triclinic Na14Cd3Sb4O20 (P-1)
functional: DFT-r2SCAN
V/N: 12.4 Å³ per atom

orthorhombic ScAgAl3 (Cmmm)
functional: DFT-r2SCAN
V/N: 17.5 Å³ per atom

rhombohedral LaAlF6 (R-3m)
functional: HSEsol
V/N: 11.2 Å³ per atom

Sc9Al4N6 (Cmcm)
functional: DFT-r2SCAN
V/N: 14.2 Å³ per atom